- Zn2HfO4 [P4122, no. 91], neutral vacancy on the oxygen sublattice: DFT-r2SCAN total magnetic moment difference (cell with one vacancy minus perfect cell) 0.00 μ_B
- Sc2Ti2N3 [C2/m, no. 12], neutral vacancy on the nitrogen sublattice: DFT-r2SCAN total magnetic moment difference (cell with one vacancy minus perfect cell) 0.00 μ_B
- Tb2Ir2Ge [C2/c, no. 15], neutral vacancy on the terbium sublattice: DFT-r2SCAN (remark: 4f moments left out) total magnetic moment difference (cell with one vacancy minus perfect cell) 0.00 μ_B
- ordered Ba1.5Ca0.5PbO4 [Pm, no. 6], neutral vacancy on the lead sublattice: DFT-r2SCAN total magnetic moment difference (cell with one vacancy minus perfect cell) 0.00 μ_B
- Sr7Os4O19 [C2/m, no. 12], neutral vacancy on the oxygen sublattice: DFT-r2SCAN total magnetic moment difference (cell with one vacancy minus perfect cell) 1.11 μ_B
- CuGeAsTe [Pca21], neutral Cu vacancy: r2SCAN+rVV10 total magnetic moment difference (cell with one vacancy minus perfect cell) 0.00 μ_B
- okayamalite (Ca2SiB2O7), neutral vacancy on the calcium sublattice: DFT-r2SCAN total magnetic moment difference (cell with one vacancy minus perfect cell) 2 μ_B
- orthorhombic Al2Mo3O12, neutral vacancy on the oxygen sublattice: DFT-r2SCAN total magnetic moment difference (cell with one vacancy minus perfect cell) 0.00 μ_B
- LiAlTe2 [I-42d], neutral Al vacancy: DFT-r2SCAN total magnetic moment difference (cell with one vacancy minus perfect cell) 1 μ_B
- Ta3Nb2Ge4 [P21/c, no. 14], neutral vacancy on the tantalum sublattice: DFT-r2SCAN total magnetic moment difference (cell with one vacancy minus perfect cell) 0.00 μ_B
- Ba3PdCd3 [Imm2, no. 44], neutral vacancy on the cadmium sublattice: DFT-r2SCAN total magnetic moment difference (cell with one vacancy minus perfect cell) 0.00 μ_B
- Ca2Pd2Si [Fdd2], neutral Ca vacancy: DFT (LDA) total magnetic moment difference (cell with one vacancy minus perfect cell) 0.00 μ_B
- Mg3Nb6O11 [P-3m1, no. 164], neutral vacancy on the oxygen sublattice: DFT-HSE06 total magnetic moment difference (cell with one vacancy minus perfect cell) 0.00 μ_B
- Sc2PdAl8 [P4/mmm, no. 123], neutral vacancy on the scandium sublattice: DFT-r2SCAN total magnetic moment difference (cell with one vacancy minus perfect cell) 0.00 μ_B
- LaAgOSe [P4/nmm, no. 129], neutral vacancy on the lanthanum sublattice: DFT-r2SCAN total magnetic moment difference (cell with one vacancy minus perfect cell) 0.00 μ_B
- BaPd3Cu2 [P6/mmm, no. 191], neutral vacancy on the barium sublattice: DFT-r2SCAN total magnetic moment difference (cell with one vacancy minus perfect cell) 0.00 μ_B